Computed values

Crystal  Symmetry  System  Functional  Result
NiCo2Ti3Si3  No. 38  -  MACE-MPA-0 (machine-learned potential)  volume per atom 13 Å^3/atom
SnCdAg2Te4  No. 121  -1% axial strain in the [001] direction  PET-OMat-S (machine-learned potential)  volume per atom 35 Å^3/atom
AlB4N3P2  No. 160  -  TM  median optical transition energy 7.256 eV
Ni2CoFe  No. 139  -  PBEsol+SOC  magnetization M 1.4 μ_B/atom